formula	symmetry	theory	result	experiment
KBaI2Br	Cmcm, No. 63	r2SCAN+rVV10 shifted to the HSE06 gap	index of refraction for a-polarized light (589 nm) 1.86; refractive index along the b axis at 589 nm 1.85; refractive index along the c axis at 589 nm 1.82	-
K2HgPaI6	R3, No. 146	r2SCAN+rVV10 shifted to the HSE06 gap	ordinary refractive index at 589 nm 1.84; refractive index along the c axis at 589 nm 1.86	-
4H-SrMnO3	P63/mmc, No. 194	r2SCAN+U shifted to the HSE06 gap	ordinary refractive index at 589 nm 2.35; refractive index along the c axis at 589 nm 2.50	-
TbTaO4	C2/c, No. 15	r2SCAN shifted to the HSE06 gap	589 nm refractive index along an indicatrix axis inclined at 54° to a 2.04; refractive index along the b axis at 589 nm 2.04; n(589 nm) at 14° from c 2.14	-
CaH3SBr3	Cm, No. 8	r2SCAN+rVV10 shifted to the HSE06 gap	refractive index along the b axis at 589 nm 1.85; n(589 nm) at 38° from c 1.88; 589 nm refractive index along an indicatrix axis inclined at 38° to a 1.88	-
Ba2AlO3F	P4/nmm, No. 129	r2SCAN shifted to the HSE06 gap	ordinary refractive index at 589 nm 1.84; refractive index along the c axis at 589 nm 1.85	-
NaDySeS	R3m, No. 160	r2SCAN shifted to the HSE06 gap	ordinary refractive index at 589 nm 2.47; refractive index along the c axis at 589 nm 2.30	-
TlPbTmCl6	P-31c, No. 163	r2SCAN+rVV10 shifted to the HSE06 gap	ordinary refractive index at 589 nm 1.93; refractive index along the c axis at 589 nm 1.87	-
CaInGaF6	P312, No. 149	r2SCAN shifted to the HSE06 gap	ordinary refractive index at 589 nm 1.60; refractive index along the c axis at 589 nm 1.59	-
Ga2HfCl4F2	C2/m	r2SCAN+rVV10 shifted to the HSE06 gap	n(589 nm) at 42° from c 1.84; refractive index along the b axis at 589 nm 2.03; 589 nm refractive index along an indicatrix axis inclined at 32° to a 2.15	-
CsNa2CuCl4	Cmcm, No. 63	r2SCAN+rVV10 shifted to the HSE06 gap	index of refraction for a-polarized light (589 nm) 1.71; refractive index along the b axis at 589 nm 1.69; refractive index along the c axis at 589 nm 1.68	-
(NH4)2CuF4·2H2O	C2/c, No. 15	r2SCAN+rVV10 shifted to the HSE06 gap	589 nm refractive index along an indicatrix axis inclined at 13° to a 1.42; refractive index along the b axis at 589 nm 1.46; n(589 nm) at 30° from c 1.46	-
Sr2AuRhO6	C2/m, No. 12	r2SCAN shifted to the HSE06 gap	n(589 nm) at 31° from c 2.35; refractive index along the b axis at 589 nm 2.56; 589 nm refractive index along an indicatrix axis inclined at 53° to a 3.35	-
KHClF	Ima2, No. 46	r2SCAN shifted to the HSE06 gap	index of refraction for a-polarized light (589 nm) 1.48; refractive index along the b axis at 589 nm 1.51; refractive index along the c axis at 589 nm 1.53	-
HgAl2Cl8	C2/c, No. 15	r2SCAN+rVV10 shifted to the HSE06 gap	refractive index n for 589 nm light polarised nearly normal to the b–c plane 1.78; refractive index along the b axis at 589 nm 1.80; n(589 nm) at 4° from c 1.81	-
Sr(PF6)F	P-1, No. 2	r2SCAN shifted to the HSE06 gap	principal refractive index at 589 nm (35° from b) 1.40; 589 nm refractive index along an indicatrix axis inclined at 32° to a 1.42; n(589 nm) at 55° from c 1.42	-
La2MgRuO6	R-3	r2SCAN shifted to the HSE06 gap	ordinary refractive index at 589 nm 4.18; refractive index along the c axis at 589 nm 4.64	-
RbNaSn2As2	P3m1, No. 156	r2SCAN+rVV10 shifted to the HSE06 gap	ordinary refractive index at 589 nm 4.30; refractive index along the c axis at 589 nm 3.11	-
FrCuAu2S2	C2/m, No. 12	r2SCAN+rVV10 shifted to the HSE06 gap	n(589 nm) at 8° from c 2.26; refractive index n for 589 nm light polarised nearly normal to the b–c plane 2.62; refractive index along the b axis at 589 nm 2.69	-
Y4GeO8	Pnma, No. 62	r2SCAN shifted to the HSE06 gap	index of refraction for a-polarized light (589 nm) 1.91; refractive index along the b axis at 589 nm 1.90; refractive index along the c axis at 589 nm 1.95	Y4GeO8 (phase not stated): refractive index 1.887
Rb3Sm2YTe6	C2/m	r2SCAN+rVV10 shifted to the HSE06 gap	refractive index at 589 nm normal to the ab plane 2.58; refractive index along the b axis at 589 nm 2.86; index of refraction for a-polarized light (589 nm) 2.86	-
Na2TlSbS4	P-421c	r2SCAN+rVV10 shifted to the HSE06 gap	ordinary refractive index at 589 nm 2.58; refractive index along the c axis at 589 nm 2.50	-
Tl3AlCl6	Cmc21, No. 36	r2SCAN+rVV10 shifted to the HSE06 gap	index of refraction for a-polarized light (589 nm) 1.89; refractive index along the b axis at 589 nm 1.87; refractive index along the c axis at 589 nm 1.90	-
YCrS3	Pnma	r2SCAN shifted to the HSE06 gap	index of refraction for a-polarized light (589 nm) 3.78; refractive index along the b axis at 589 nm 4.05; refractive index along the c axis at 589 nm 3.49	-
Na2AuBi	Cmcm, No. 63	r2SCAN+rVV10 shifted to the HSE06 gap	index of refraction for a-polarized light (589 nm) 3.82; refractive index along the b axis at 589 nm 3.73; refractive index along the c axis at 589 nm 2.69	-
RbPtH2Cl8	P-1	r2SCAN+rVV10 shifted to the HSE06 gap	principal refractive index at 589 nm (18° from b) 1.41; n(589 nm) at 21° from c 1.99; 589 nm refractive index along an indicatrix axis inclined at 12° to a 2.59	-
C15H11NO3S	P-1, No. 2	r2SCAN+rVV10 shifted to the HSE06 gap	589 nm refractive index along an indicatrix axis inclined at 51° to a 1.71; principal refractive index at 589 nm (25° from b) 1.93; n(589 nm) at 26° from c 1.97	-
RbAtF	I4/mmm, No. 139	r2SCAN shifted to the HSE06 gap + SOC	ordinary refractive index at 589 nm 1.79; refractive index along the c axis at 589 nm 2.81	-
Mg14MnCrO16	Pmmm, No. 47	r2SCAN+U shifted to the HSE06 gap	index of refraction for a-polarized light (589 nm) 1.78; refractive index along the b axis at 589 nm 1.78; refractive index along the c axis at 589 nm 1.76	-
Li3Fe2RhO6	C2/m, No. 12	r2SCAN+U shifted to the HSE06 gap	refractive index at 589 nm normal to the ab plane 2.12; index of refraction for a-polarized light (589 nm) 2.50; refractive index along the b axis at 589 nm 2.50	-
CaLaON	P4/mmm, No. 123	r2SCAN shifted to the HSE06 gap	ordinary refractive index at 589 nm 2.57; refractive index along the c axis at 589 nm 2.23	-
K2CrWN4	P1, No. 1	r2SCAN shifted to the HSE06 gap	principal refractive index at 589 nm approximately along b* 3.37; n(589 nm) at 56° from c 3.50; 589 nm refractive index along an indicatrix axis inclined at 26° to a 3.72	-